PBE0-D3(BJ)/SMD//B3LYP-D4 with no outer waters and a literature proton hydration energy gives the aqueous equilibrium [Zr(OH)(H2O)6]³⁺ + H2O ⇌ [Zr(OH)2(H2O)6]²⁺ + H⁺ (remark: the same calculation in ωB97M-V/SMD missed its lab check; the method's mean absolute error on like measurements is 4.1 log units) a pKa value at 25 °C of -1.7.
r2SCAN-D4/SMD//B3LYP-D4 with 12 explicit outer waters predicts that the aqueous equilibrium [Cu(SO4)(H2O)5] ⇌ [Cu(SO4)(OH)(H2O)4]⁻ + H⁺ (ligand, in any protonation state: sulfate) (remark: the same calculation in ωB97M-V/SMD missed its lab check; the method's mean absolute error on like measurements is 2.6 log units) has a pKa value at 25 °C of 4.5.
PBE0-D3(BJ)/SMD//B3LYP-D4 with no outer waters and a literature proton hydration energy gives the aqueous equilibrium [Cd(C3H4N2)(H2O)5]²⁺ ⇌ [Cd(C3H4N2)(OH)(H2O)4]⁺ + H⁺ (ligand, in any protonation state: imidazole) (remark: the same calculation in ωB97M-V/SMD missed its lab check; the method's mean absolute error on like measurements is 4.1 log units) a pKa value at 25 °C of 12.4.
ωB97M-V/SMD//B3LYP-D4 with 12 explicit outer waters gives the acid dissociation [Zr(C2O4)(OH)2(H2O)3] ⇌ [Zr(C2O4)(OH)3(H2O)]⁻ + H2O + H⁺ in aqueous solution (ligand, in any protonation state: oxalate) (remark: this method missed its lab check; the method's mean absolute error on like measurements is 1.6 log units) a pKa value at 25 °C of 6.0 and a standard reaction free energy ΔG° at 25 °C of 34.2 kJ mol⁻¹.
ωB97M-V/SMD//B3LYP-D4 with no outer waters and a literature proton hydration energy predicts that the acid dissociation [Si(H2SiO4)(OH)3]⁻ ⇌ [SiO(H2SiO4)(OH)2]²⁻ + H⁺ in aqueous solution (ligand, in any protonation state: silicate) (remark: this method missed its lab check; the method's mean absolute error on like measurements is 4.1 log units) has a pKa value at 25 °C of 14.9 and a standard reaction free energy ΔG° at 25 °C of 85.0 kJ mol⁻¹.
r2SCAN-D4/SMD//B3LYP-D4 with no outer waters and a literature proton hydration energy gives the reaction [Ge(H3SiO4)(OH)3] + H2O ⇌ [Ge(H3SiO4)(OH)4]⁻ + H⁺ in aqueous solution (ligand, in any protonation state: silicate) (remark: the same calculation in ωB97M-V/SMD missed its lab check; the method's mean absolute error on like measurements is 4.0 log units) a pKa value at 25 °C of 7.0.
ωB97M-V/C-PCM//B3LYP-D4 with no outer waters and a literature proton hydration energy predicts that the dissociation step [Fe(OH)2(H2O)4]⁺ = [Fe(OH)3(H2O)3] + H⁺ (aqueous) (remark: the same calculation in ωB97M-V/SMD missed its lab check) has a pKa value at 25 °C of 5.0.
ωB97M-V/SMD//B3LYP-D4 with no outer waters and a literature proton hydration energy predicts that the solution-phase equilibrium [Fe(C3H3O4)(H2O)5]²⁺ ⇌ [Fe(C3H2O4)(H2O)4]⁺ + H⁺ + H2O (solvent: water) (ligand, in any protonation state: malonate) (remark: this method missed its lab check; the method's mean absolute error on like measurements is 4.1 log units) has a pKa value at 25 °C of -7.1 and a standard reaction free energy ΔG° at 25 °C of -40.3 kJ mol⁻¹.
r2SCAN-D4/SMD//B3LYP-D4 with no outer waters and a literature proton hydration energy gives the acid dissociation [Ga(C6H5O7)(H2O)3] ⇌ [Ga(C6H5O7)(OH)(H2O)2]⁻ + H⁺ in water (ligand, in any protonation state: citrate) (remark: the same calculation in ωB97M-V/SMD missed its lab check; the method's mean absolute error on like measurements is 4.0 log units) a pKa value at 25 °C of 3.1.
PBE0-D3(BJ)/SMD//B3LYP-D4 with no outer waters and a literature proton hydration energy predicts that aqueous H⁺ dissociation ([Zn(C6H4O2)(H2O)4] = [Zn(C6H4O2)(OH)(H2O)]⁻ + 2 H2O + H⁺) (ligand, in any protonation state: catecholate) (remark: the same calculation in ωB97M-V/SMD missed its lab check; the method's mean absolute error on like measurements is 4.1 log units) has a pKa value at 25 °C of 7.6.
ωB97M-V/SMD//B3LYP-D4 with 12 explicit outer waters plus a DLPNO-CCSD(T) correction found without them gives the acid dissociation [TaF4(OH)2]⁻ ⇌ [TaOF4(OH)]²⁻ + H⁺ in aqueous solution (remark: the same calculation in ωB97M-V/SMD missed its lab check; the method's mean absolute error on like measurements is 1.9 log units) a pKa value at 25 °C of 2.8.
PBE0-D3(BJ)/SMD//B3LYP-D4 with no outer waters and a literature proton hydration energy gives the aqueous equilibrium C3H4O4 ⇌ C3H3O4⁻ + H⁺ (ligand, in any protonation state: malonate) (remark: the same calculation in ωB97M-V/SMD missed its lab check; the method's mean absolute error on like measurements is 3.8 log units) a pKa value at 25 °C of 0.8.